RbAgO2 (Cmcm)
functional: r2SCAN shifted to the HSE06 gap
energy at which direct absorption first reaches 1 per micrometre: 3.27 eV
calculated optical absorption onset relative to E_g: 0.51 eV
energy at which direct absorption first reaches 10 per micrometre: 3.88 eV
589 nm absorption coefficient due to k-conserving transitions: 0.00 per μm
photovoltaic efficiency limit of a 0.5 μm film from direct optical transitions: 1.9 %

GdNpCl6 (C2)
functional: r2SCAN+rVV10 shifted to the HSE06 gap
energy at which direct absorption first reaches 1 per micrometre: 3.66 eV
calculated optical absorption onset relative to E_g: 0.01 eV
energy at which direct absorption first reaches 10 per micrometre: 3.88 eV
589 nm absorption coefficient due to k-conserving transitions: 0.00 per μm
photovoltaic efficiency limit of a 0.5 μm film from direct optical transitions: 0.6 %

C16H18NPS2 (P-1)
functional: r2SCAN+rVV10 shifted to the HSE06 gap
energy at which direct absorption first reaches 1 per micrometre: 3.61 eV
calculated optical absorption onset relative to E_g: 0.11 eV
energy at which direct absorption first reaches 10 per micrometre: 4.18 eV
589 nm absorption coefficient due to k-conserving transitions: 0.00 per μm
photovoltaic efficiency limit of a 0.5 μm film from direct optical transitions: 0.6 %

TlZnInF6 (Imma)
functional: r2SCAN shifted to the HSE06 gap
energy at which direct absorption first reaches 1 per micrometre: 6.37 eV
calculated optical absorption onset relative to E_g: 0.48 eV
energy at which direct absorption first reaches 10 per micrometre: 6.74 eV
589 nm absorption coefficient due to k-conserving transitions: 0.00 per μm
photovoltaic efficiency limit of a 0.5 μm film from direct optical transitions: 0.0 %

BaSb2B4O12 (C2/c)
functional: r2SCAN shifted to the HSE06 gap
energy at which direct absorption first reaches 1 per micrometre: 5.87 eV
calculated optical absorption onset relative to E_g: 0.39 eV
energy at which direct absorption first reaches 10 per micrometre: 6.34 eV
589 nm absorption coefficient due to k-conserving transitions: 0.00 per μm
photovoltaic efficiency limit of a 0.5 μm film from direct optical transitions: 0.0 %

V2O5 (Pnma)
functional: r2SCAN+rVV10 shifted to the HSE06 gap
energy at which direct absorption first reaches 1 per micrometre: 4.36 eV
calculated optical absorption onset relative to E_g: 0.29 eV
energy at which direct absorption first reaches 10 per micrometre: 4.49 eV
589 nm absorption coefficient due to k-conserving transitions: 0.00 per μm
photovoltaic efficiency limit of a 0.5 μm film from direct optical transitions: 0.0 %

CaMgS2 (R-3m)
functional: r2SCAN shifted to the HSE06 gap
energy at which direct absorption first reaches 1 per micrometre: 4.73 eV
calculated optical absorption onset relative to E_g: 0.93 eV
energy at which direct absorption first reaches 10 per micrometre: 4.97 eV
589 nm absorption coefficient due to k-conserving transitions: 0.00 per μm
photovoltaic efficiency limit of a 0.5 μm film from direct optical transitions: 0.0 %

SrB2S4 (Cc)
functional: r2SCAN shifted to the HSE06 gap
energy at which direct absorption first reaches 1 per micrometre: 3.90 eV
calculated optical absorption onset relative to E_g: 0.25 eV
energy at which direct absorption first reaches 10 per micrometre: 4.37 eV
589 nm absorption coefficient due to k-conserving transitions: 0.00 per μm
photovoltaic efficiency limit of a 0.5 μm film from direct optical transitions: 0.1 %

Cs4Zn3F10 (Cmce)
functional: r2SCAN shifted to the HSE06 gap
energy at which direct absorption first reaches 1 per micrometre: 7.80 eV
calculated optical absorption onset relative to E_g: 0.63 eV
energy at which direct absorption first reaches 10 per micrometre: 8.82 eV
589 nm absorption coefficient due to k-conserving transitions: 0.00 per μm
photovoltaic efficiency limit of a 0.5 μm film from direct optical transitions: 0.0 %

VI2 (R-3m)
functional: r2SCAN+U+rVV10 shifted to the HSE06 gap
energy at which direct absorption first reaches 1 per micrometre: 3.75 eV
calculated optical absorption onset relative to E_g: 0.08 eV
energy at which direct absorption first reaches 10 per micrometre: 3.97 eV
589 nm absorption coefficient due to k-conserving transitions: 0.00 per μm
photovoltaic efficiency limit of a 0.5 μm film from direct optical transitions: 0.4 %

Na2LaCeSe4 (P2/m)
functional: r2SCAN+rVV10 shifted to the HSE06 gap
energy at which direct absorption first reaches 1 per micrometre: 2.93 eV
calculated optical absorption onset relative to E_g: 0.07 eV
energy at which direct absorption first reaches 10 per micrometre: 4.78 eV
589 nm absorption coefficient due to k-conserving transitions: 0.00 per μm
photovoltaic efficiency limit of a 0.5 μm film from direct optical transitions: 3.3 %

SrCaHf2O6 (Pmc21)
functional: r2SCAN shifted to the HSE06 gap
energy at which direct absorption first reaches 1 per micrometre: 6.13 eV
calculated optical absorption onset relative to E_g: 0.13 eV
energy at which direct absorption first reaches 10 per micrometre: 6.44 eV
589 nm absorption coefficient due to k-conserving transitions: 0.00 per μm
photovoltaic efficiency limit of a 0.5 μm film from direct optical transitions: 0.0 %

In2HfTeO8 (Cmmm)
functional: r2SCAN shifted to the HSE06 gap
energy at which direct absorption first reaches 1 per micrometre: 3.61 eV
calculated optical absorption onset relative to E_g: 0.60 eV
energy at which direct absorption first reaches 10 per micrometre: 4.61 eV
589 nm absorption coefficient due to k-conserving transitions: 0.00 per μm
photovoltaic efficiency limit of a 0.5 μm film from direct optical transitions: 1.1 %

ilmenite-type NaMgCl3
functional: r2SCAN shifted to the HSE06 gap
energy at which direct absorption first reaches 1 per micrometre: 6.79 eV
calculated optical absorption onset relative to E_g: 0.01 eV
energy at which direct absorption first reaches 10 per micrometre: 7.48 eV
589 nm absorption coefficient due to k-conserving transitions: 0.00 per μm
photovoltaic efficiency limit of a 0.5 μm film from direct optical transitions: 0.0 %

KCuPO4·H2O (P2_1/c)
functional: r2SCAN shifted to the HSE06 gap
energy at which direct absorption first reaches 1 per micrometre: 4.06 eV
calculated optical absorption onset relative to E_g: 0.01 eV
energy at which direct absorption first reaches 10 per micrometre: 4.12 eV
589 nm absorption coefficient due to k-conserving transitions: 0.00 per μm
photovoltaic efficiency limit of a 0.5 μm film from direct optical transitions: 0.0 %

AgMgRhCl6 (P-31c)
functional: r2SCAN shifted to the HSE06 gap
energy at which direct absorption first reaches 1 per micrometre: 3.13 eV
calculated optical absorption onset relative to E_g: 0.12 eV
energy at which direct absorption first reaches 10 per micrometre: 3.18 eV
589 nm absorption coefficient due to k-conserving transitions: 0.00 per μm
photovoltaic efficiency limit of a 0.5 μm film from direct optical transitions: 3.2 %

Na2MnF5 (P2_1/c)
functional: r2SCAN+U shifted to the HSE06 gap
energy at which direct absorption first reaches 1 per micrometre: 5.77 eV
calculated optical absorption onset relative to E_g: 1.70 eV
energy at which direct absorption first reaches 10 per micrometre: 6.86 eV
589 nm absorption coefficient due to k-conserving transitions: 0.00 per μm
photovoltaic efficiency limit of a 0.5 μm film from direct optical transitions: 0.0 %

RbNa3Li12Si4O16 (I4/m)
functional: r2SCAN shifted to the HSE06 gap
energy at which direct absorption first reaches 1 per micrometre: 7.29 eV
calculated optical absorption onset relative to E_g: 0.69 eV
energy at which direct absorption first reaches 10 per micrometre: 7.79 eV
589 nm absorption coefficient due to k-conserving transitions: 0.00 per μm
photovoltaic efficiency limit of a 0.5 μm film from direct optical transitions: 0.0 %

CaMn(CO3)2 (R-3)
functional: r2SCAN+U shifted to the HSE06 gap
energy at which direct absorption first reaches 1 per micrometre: 5.73 eV
calculated optical absorption onset relative to E_g: 0.15 eV
energy at which direct absorption first reaches 10 per micrometre: 5.97 eV
589 nm absorption coefficient due to k-conserving transitions: 0.00 per μm
photovoltaic efficiency limit of a 0.5 μm film from direct optical transitions: 0.0 %

La2Hf2O7 (P21)
functional: r2SCAN shifted to the HSE06 gap
energy at which direct absorption first reaches 1 per micrometre: 5.96 eV
calculated optical absorption onset relative to E_g: 0.08 eV
energy at which direct absorption first reaches 10 per micrometre: 6.27 eV
589 nm absorption coefficient due to k-conserving transitions: 0.00 per μm
photovoltaic efficiency limit of a 0.5 μm film from direct optical transitions: 0.0 %

BaTa2O6 (P-31m)
functional: r2SCAN shifted to the HSE06 gap
energy at which direct absorption first reaches 1 per micrometre: 6.22 eV
calculated optical absorption onset relative to E_g: 0.26 eV
energy at which direct absorption first reaches 10 per micrometre: 6.34 eV
589 nm absorption coefficient due to k-conserving transitions: 0.00 per μm
photovoltaic efficiency limit of a 0.5 μm film from direct optical transitions: 0.0 %

Cs4ThMo4O16 (P2/c)
functional: r2SCAN shifted to the HSE06 gap
energy at which direct absorption first reaches 1 per micrometre: 5.27 eV
calculated optical absorption onset relative to E_g: 0.12 eV
energy at which direct absorption first reaches 10 per micrometre: 5.65 eV
589 nm absorption coefficient due to k-conserving transitions: 0.00 per μm
photovoltaic efficiency limit of a 0.5 μm film from direct optical transitions: 0.0 %

Cs6U5O12(AsO4)4 (P-1)
functional: r2SCAN shifted to the HSE06 gap + spin-orbit coupling
energy at which direct absorption first reaches 1 per micrometre: 3.91 eV
calculated optical absorption onset relative to E_g: 0.07 eV
energy at which direct absorption first reaches 10 per micrometre: 4.52 eV
589 nm absorption coefficient due to k-conserving transitions: 0.00 per μm
photovoltaic efficiency limit of a 0.5 μm film from direct optical transitions: 0.1 %

BeVF4 (Cmcm)
functional: r2SCAN+U shifted to the HSE06 gap
energy at which direct absorption first reaches 1 per micrometre: 5.91 eV
calculated optical absorption onset relative to E_g: 1.28 eV
energy at which direct absorption first reaches 10 per micrometre: 6.19 eV
589 nm absorption coefficient due to k-conserving transitions: 0.00 per μm
photovoltaic efficiency limit of a 0.5 μm film from direct optical transitions: 0.0 %